Crystal  System  Method  Result
intermediate in the aqueous cleavage of the Si-Si bond of Si(OH)-Si across the dimer of a nine-atom cage cut from Si(100) and capped with H (a cluster model of silicon) by OH⁻  3 further explicit waters, etchant at 1 mol/L, direct path with no adduct; at this point: with the bond broken and a new group on the center  B3LYP-D4/C-PCM  Si-Si distance (bond to the leaving group) 4.075 Å
the fourth transition state in the aqueous cleavage of the Si-Si bond of SiH3-SiH3 (a cluster model of silicon) by F⁻ with NH4⁺  3 further explicit waters, etchant at 1 mol/L, its parts already together, associative path; at this point: H transfer  B3LYP-D4/C-PCM  Si-Si distance (bond to the leaving group) 4.409 Å; magnitude of the imaginary frequency 884 cm-1
transition state of the gas-phase oxidative addition Rh(MeCp) + Si2H6 → Rh(MeCp)(SiH3)2  step 2 of the 2-step triplet mechanism  ωB97X-D3(BJ)  Si-Si distance (bond that the reaction breaks) 2.34 Å; Si-Si Mayer bond order (bond that the reaction breaks) 0.87; Rh-Si distance (shorter bond that the reaction forms) 2.37 Å; Rh-Si Mayer bond order (shorter bond that the reaction forms) 0.59; Rh-Si distance (longer bond that the reaction forms) 2.68 Å; Rh-Si Mayer bond order (longer bond that the reaction forms) 0.32
the intermediate in the aqueous cleavage of the Si-Si bond of Si(SiH3)2(OH)-SiH3 (a cluster model of silicon) by water (helped by F⁻)  3 further explicit waters, etchant at 1 mol/L, direct path with no adduct; at this point: with the bond broken and a new group on the center  B3LYP-D4/C-PCM  Si-Si distance (bond to the leaving group) 4.180 Å
the transition state in the aqueous cleavage of the Si-Si bond of SiH(SiH3)2-SiH3 (a cluster model of silicon) by acid hydrolysis with H3O⁺  3 further explicit waters, etchant at 1 mol/L, direct path with no adduct; at this point: Si-O forms, Si-Si breaks and 2 H transfers  B3LYP-D4/C-PCM  Si-Si distance (bond to the leaving group) 3.126 Å; magnitude of the imaginary frequency 785 cm-1; Si-O distance (forming bond) 1.845 Å; angle between the forming bond and the bond to the leaving group 178 degrees
intermediate in the aqueous cleavage of the Si-Si bond of SiH2-Si on an edge of a ten-atom cage cut from silicon and capped with H, as on a (100) face (a cluster model of silicon) by F⁻  3 further explicit waters, etchant at 1 mol/L, direct path with no adduct; at this point: with the bond broken and a new group on the center  B3LYP-D4/C-PCM  Si-Si distance (bond to the leaving group) 3.471 Å; Si-F distance (new bond) 1.673 Å; angle between the new bond and the bond to the leaving group 163 degrees
second transition state in the aqueous oxidation of the Si-Si bond of SiF-Si across the dimer of a nine-atom cage cut from Si(100) and capped with H (a cluster model of silicon) by HO2⁻  3 further explicit waters, etchant at 1 mol/L, multistep oxidation; at this point: Si-Si breaks  B3LYP-D4/C-PCM  Si-Si distance (bond to the leaving group) 3.291 Å; magnitude of the imaginary frequency 50 cm-1
second transition state in the aqueous cleavage of the Si-Si bond of SiH2(OH)-SiH2SiH3 (a cluster model of silicon) by HF2⁻  3 further explicit waters, etchant at 1 mol/L, associative path; at this point: Si-Si breaks  B3LYP-D4/C-PCM  Si-Si distance (bond to the leaving group) 3.007 Å; magnitude of the imaginary frequency 140 cm-1
second transition state in the aqueous cleavage of the Si-Si bond of Si(AsH2)(SiH3)(OH)-SiH3 (a cluster model of silicon with arsenic) by water  3 further explicit waters, in pure water, direct path with no adduct; at this point: 3 H transfers  B3LYP-D4/C-PCM  Si-Si distance (bond to the leaving group) 4.104 Å; magnitude of the imaginary frequency 459 cm-1
first transition state in the aqueous cleavage of the Si-Si bond of SiH2(OH)-Si(GeH3)3 (a cluster model of SiGe) by HF2⁻  3 further explicit waters, etchant at 1 mol/L, associative path; at this point: Si-F forms  B3LYP-D4/C-PCM  Si-Si distance (bond to the leaving group) 2.342 Å; magnitude of the imaginary frequency 134 cm-1; Si-F distance (forming bond) 2.307 Å; angle between the forming bond and the bond to the leaving group 83 degrees
gas-phase reaction SiCl3(CH2CH2CH3) + SiH(OSiH3)3 → Si(OSiH3)3(SiCl2(CH2CH2CH3)) + HCl  second reactant: a molecular model of a hydride; surface modeled: silica  ωB97X-D3(BJ)  Si-Si distance (new bond in the first product) 2.32 Å; Si-Si Mayer bond order (new bond in the first product) 0.89; Hirshfeld charge on the Si at the reaction site in the first product 0.28 e; H-Cl distance (new bond in the second product) 1.28 Å; H-Cl Mayer bond order (new bond in the second product) 0.99
third intermediate in the aqueous cleavage of the Si-Si bond of Si(OH)3-SiH3 (a cluster model of silicon) by HF2⁻ with NH4⁺  3 further explicit waters, etchant at 1 mol/L, its parts already together, associative path; at this point: with the bond broken and a new group on the center  B3LYP-D4/C-PCM  Si-Si distance (bond to the leaving group) 5.090 Å
intermediate in the aqueous cleavage of the Si-Si bond of SiF2-Si on an edge of a ten-atom cage cut from silicon and capped with H, as on a (100) face (a cluster model of silicon) by HF  3 further explicit waters, etchant at 1 mol/L, associative path; at this point: adduct  B3LYP-D4/C-PCM  Si-Si distance (bond to the leaving group) 2.356 Å
reaction of SiH2I2 with Si2H6 to form SiH3SiHI2 and SiH4 in the gas phase  -  ωB97X-D3(BJ)  Si-Si distance (new bond in the first product) 2.32 Å; Si-Si Mayer bond order (new bond in the first product) 0.93; Hirshfeld charge on the Si at the reaction site in the first product 0.16 e; Si-H distance (new bond in the second product) 1.48 Å; Si-H Mayer bond order (new bond in the second product) 0.96; Hirshfeld charge on the Si in the second product 0.29 e
Si(NH2)3-SiH3 in water  dash indicates the target bond, before onset of attack  B3LYP-D4/C-PCM  Si-Si distance (bond to the leaving group) 2.356 Å
first intermediate in the aqueous oxidation of the Si-Si bond of SiH2(OH)-SiH3 (a cluster model of silicon) by H2O2  3 further explicit waters, etchant at 1 mol/L, multistep oxidation; at this point: adduct  B3LYP-D4/C-PCM  Si-Si distance (bond to the leaving group) 2.366 Å